Computed values

1. 2H-SiC in P63mc: DFT (LDA) directional harmonic mean hole mass ⟨1/mh*⟩⁻¹ 0.742 m0 [experimental value: SiC (6H, P63mc): hole mass 1 m_e]
2. ordered Sn0.5Ge0.5O in No. 36, at 1 GPa: HSE06@PBE calculated band-gap energy 2.17 eV
3. Ba2SbTaO6 in No. 123: DFT-PBE heat of formation -2.42 eV atom⁻¹
4. HfZr3O8 in C222: hybrid DFT (HSE06) calculated direct band gap 5.728 eV
5. strontium iron niobate in No. 123: LAK magnetic moment 0.49 μB/atom
6. LuRu3C in No. 221, (110) plane strained biaxially by +1.2%: DFT (r2SCAN) density 11.58 g/cm³, average nearest-neighbor distance 2.226 Å, distance from lutetium to the closest atom in its first coordination shell 2.880 Å, distance from lutetium to the furthest atom in its first coordination sphere 2.938 Å, strain along the (110) plane normal -0.807 %
7. CoCu in No. 10: vdW-DF-C09 N(E) within ~0.2 eV of EF 0.899 states/eV per atom, spin polarization around the Fermi energy -60.39 %, maximum spin magnetic moment on a single atom 1.476 Bohr magnetons
8. WMo3Co4 in P-6m2: DFT-PBE heat of formation 0.21 eV atom⁻¹
9. V2RhCo3 in No. 194: DFT-PBE magnetic moment 0.00 μB/atom
10. Pb2ZrSnO6 in Amm2, -2.25% biaxial strain in the (100) plane: DFT-PBE average electron effective mass 0.29 m0
11. BiSbSeTe2 in No. 8, (001) plane strained biaxially by +1.5%: PBE+D3(BJ) mean atomic volume 31.7 Å³/atom
12. Hf2SnO6 in No. 164, at 10 GPa: PET-MAD-S 1.6+D3(BJ) (machine-learned potential) mean atomic volume 10.3 Å³/atom
13. InScN2 in Pna21: DFT-PBEsol distance from indium to the furthest atom in its first coordination sphere 2.178 Å
14. YLuO3 in No. 156: HSE06@PBE calculated band-gap energy 5.94 eV
15. tungsten(VI) sulfide in No. 130: DFT (LDA) (remark: doubtful: it includes the strain energy of another functional's geometry) heat of formation -0.43 eV atom⁻¹
16. Bi2RuFeO6 in No. 146: DFT-PBEsol magnetic moment 0.39 μB/atom
17. zinc-blende GaP in F-43m, +1.6% biaxial strain in the (001) plane: GW (G0W0 from PBE) calculated band-gap energy 1.82 eV [experimental value: GaP (F-43m): band gap 2.2 eV (p-type)]
18. In3AsSb2 in I-4m2, +2.25% biaxial strain in the (001) plane: DFT-PBE lowest ω_opt(Γ) (< 0 if imaginary) 40.20 1/cm
19. VPtS2Se2 in No. 12, under uniaxial strain of +2% in the [001] direction: PBE+D3(BJ) N(E) within ~0.2 eV of EF 0.387 states/eV per atom, spin polarization around the Fermi energy 60.52 %, maximum spin magnetic moment on a single atom 1.123 Bohr magnetons, energy relative to the unstrained structure 2.234 meV atom⁻¹, uniaxial stress (+ tensile, − compressive) 1.887 GPa
20. TeSe in No. 154, (0001) plane strained biaxially by +0.8%: PET-OMat-S+D3(BJ) (machine-learned potential) mean atomic volume 28.5 Å³/atom
21. MoHfCN in No. 119: SevenNet-0 (machine-learned potential) VRH shear modulus G 89.88 GPa, Young's modulus (Voigt–Reuss–Hill average) 241.7 GPa, elastic stiffness coefficient c11 481.0 GPa, elastic stiffness coefficient c12 186.5 GPa, elastic stiffness coefficient c13 129.5 GPa, elastic stiffness coefficient c33 484.4 GPa
22. Ce2CuS4 in No. 139: DFT (r2SCAN) calculated band-gap energy 0.00 eV
23. C16 Zr2Ni in I4/mcm: DFT (LDA) N(E) within ~0.2 eV of EF 1.068 states/eV per atom
24. thorium titanate in No. 15, under uniaxial strain of -0.5% in the [010] direction: DFT (r2SCAN) distance from titanium to the furthest atom in its first coordination sphere 2.024 Å, average lateral strain 0.175 %
25. La2FeAlO6 in No. 225, at 5 GPa: DFT-PBEsol magnetic moment 0.10 μB/atom
26. Zn4ZrP2As2 in P4/mmm, +1% biaxial strain in the (001) plane: SevenNet-l3i5 (machine-learned potential) mean atomic volume 20.3 Å³/atom
27. BaNCOCl in No. 11: DFT-PBE VRH shear modulus G 14.85 GPa, Young's modulus (Voigt–Reuss–Hill average) 38.10 GPa, Poisson's ratio (Voigt–Reuss–Hill average) 0.283, vL (polycrystal) 3.708 km s⁻¹, vt (polycrystal) 2.039 km s⁻¹
28. MgEu2Ru2 in No. 127: PBE+U unit-cell edge length a 7.124 Å, unit-cell parameter c 4.752 Å
29. scandium orthoaluminate in No. 155, (11-20) plane strained biaxially by +0.75%: DFT-PBEsol unit-cell edge length a 5.085 Å, unit-cell parameter c 13.67 Å, density 3.930 g/cm³, average nearest-neighbor distance 1.957 Å, distance from oxygen to the closest atom in its first coordination shell 1.907 Å, distance from oxygen to the furthest atom in its first coordination sphere 2.016 Å [experimental value: unstrained ScAlO3 (perovskite, Pnma): density 4.28 g/cm³]
30. Sn2LaTaO6 in Pmm2: LAK calculated band-gap energy 1.41 eV
31. EuFe3Al9 in No. 12: PBE+U magnetic moment 0.28 μB/atom
32. alpha-moly disilicide in No. 139, +1.6% [110] uniaxial strain, lateral dimensions fixed: rSCAN N(E) within ~0.2 eV of EF 0.071 states/eV per atom